{"compound": "Heusler GaMnCo₂", "system": "Ru substituting for Ga (Ru_Ga), 1/8 substitution", "method": "DFT (PBEsol)", "electronic DOS in a window of about ±0.4 eV centered on the Fermi energy [states/eV per atom]": 0.687, "spin polarisation in the vicinity of the Fermi level [%]": 46.64, "total spin moment ms of the cell [Bohr magnetons]": 37, "max. atomic spin moment ms [Bohr magnetons]": 2.811}
{"compound": "PbZrO3", "space_group": "Pbam", "method": "mBEEF", "remark": "doubtful: it includes the strain energy of another functional's geometry", "formation energy per atom [eV/atom]": -2.70}
{"compound": "CdHgGeSe4", "space_group": "I-4", "system": "neutral Cd-on-Hg antisite, 35-atom cell", "method": "DFT (r2SCAN)", "mean outward relaxation of the nearest neighbours around the defect [Å]": -0.018, "greatest distance moved by any host atom [Å]": 0.019}
{"compound": "monoclinic Zn₂MgSrSi₂", "space_group": "C2/m, no. 12", "method": "GAM", "calculated band-gap energy [eV]": 0.00}
{"compound": "MgSc3Ru2", "space_group": "P4/mmm", "method": "r²SCAN+D3(BJ)-ATM", "remark": "doubtful", "electronic DOS in a window of about ±0.2 eV centered on the Fermi energy [states/eV per atom]": 0.611}
{"compound": "tetragonal AlB₂P₂As", "space_group": "I-4m2, no. 119", "system": "(100) surface, 6.9 Å thick", "method": "DFT (PBEsol)", "calculated band-gap energy [eV]": 0.00}
{"compound": "monoclinic Ni₉Pd₃CoMn₂", "space_group": "Cm, no. 8", "method": "PET-OMat-S (machine-learned potential)", "volume [Å3/atom]": 12.2}
{"compound": "Mn2ZnC", "space_group": "P63/mmc", "method": "DFT (PBEsol)", "electronic DOS in a window of about ±0.4 eV centered on the Fermi energy [states/eV per atom]": 0.685, "spin polarisation in the vicinity of the Fermi level [%]": 9.05, "arithmetic mean of the Voigt and Reuss shear moduli [GPa]": 92.30, "Young's modulus (Voigt–Reuss–Hill average) [GPa]": 234.6, "C11 [GPa]": 285.5, "C12 [GPa]": 106.8}
{"compound": "BaCoTaO5", "space_group": "C2/c", "system": "neutral H interstitial, 32-atom cell", "method": "r²SCAN+rVV10", "calculated highest occupied to lowest unoccupied eigenvalue gap [eV]": 0.076}
{"compound": "orthorhombic Ir₅Cr", "space_group": "Amm2, no. 38", "system": "(110) surface, 4.6 Å thick", "method": "DFT (PBEsol)", "remark": "doubtful", "nearest-neighbor distance averaged over all atoms [Å]": 2.487, "distance between the top and bottom atomic planes of the slab [Å]": 3.162, "minimum nearest-neighbour distance [Å]": 2.416}
{"compound": "monoclinic Zr₃HfN₄", "space_group": "C2/m, no. 12", "method": "DFT (PBEsol)", "formation energy per atom [eV/atom]": -1.98}
{"compound": "IrB", "system": "(11-20) film, about 14 Å thick, with Rh for the outermost Ir", "method": "HISS", "calculated band-gap energy [eV]": 0.00}
{"compound": "Ba3Sr2In4", "space_group": "P-3m1", "method": "MACE-MPA-0 (machine-learned potential)", "arithmetic mean of the Voigt and Reuss shear moduli [GPa]": 11.53, "Young's modulus (Voigt–Reuss–Hill average) [GPa]": 29.05, "C11 [GPa]": 39.46, "C12 [GPa]": 19.59, "C13 [GPa]": 5.99, "C33 [GPa]": 40.43}
{"compound": "rhombohedral ZnCdSe₂", "space_group": "R3m, no. 160", "system": "(11-20) surface, 6.2 Å thick", "method": "DFT (PBEsol)", "surface energy γ [J/m2]": 0.36}
{"compound": "BaZnSn2", "space_group": "C2/c", "system": "Ag substituting for Zn, 1 in 8", "method": "DFT (r2SCAN)", "electronic DOS in a window of about ±0.4 eV centered on the Fermi energy [states/eV per atom]": 0.294}
{"compound": "cubic BiIrSc", "space_group": "F-43m, no. 216", "system": "neutral interstitial Ar (Arᵢ), 24-atom simulation cell, with respect to the elemental phases", "method": "MS0", "remark": "doubtful: it includes the strain energy of another functional's geometry", "formation energy [eV]": 4.50}
{"compound": "cubic Ir₃Cr", "space_group": "Pm-3m, no. 221", "system": "Co substituting for Ir (Co_Ir), 1/24 substitution", "method": "PET-OMat-S (machine-learned potential)", "substitutional energy [eV]": 0.39}
{"compound": "α-Ga₂O₃", "space_group": "R-3c, no. 167", "system": "(0001) surface, 9.0 Å thick", "method": "HSE06@PBE", "valence band maximum below the vacuum level [eV]": 7.98}
{"compound": "orthorhombic Ge₄SSe₃", "space_group": "Cmc2₁, no. 36", "system": "2D form, 1 ML", "method": "HLE16", "reciprocal of the direction-averaged inverse hole effective mass [m0]": 0.293}
{"compound": "La2Rh2Pd", "space_group": "Immm", "method": "DFT (PBEsol)", "remark": "without LO-TO splitting", "top zone-centre optical mode [cm-1]": 198}
{"compound": "monoclinic AgCsTeS₃", "space_group": "P2₁/c, no. 14", "system": "(001) surface, 12.2 Å thick", "method": "hybrid DFT (HSE06)", "calculated direct band gap [eV]": 0.559}
{"compound": "tetragonal Mg₃BN₃", "space_group": "P4/mmm, no. 123", "system": "(110) surface, 6.5 Å thick", "method": "hybrid DFT (HSE06)", "surface energy γ [J/m2]": 0.76}
{"compound": "Sb2Te5", "space_group": "C2/m", "system": "sheet, 2 layers", "method": "HSE06+D3(BJ)", "electron affinity χ [eV]": 4.31}
{"compound": "monoclinic W₃Ta₂S₈Se₂", "space_group": "Cm, no. 8", "system": "2D form, 1 ML", "method": "BEEF-vdW", "electron affinity χ [eV]": 5.72}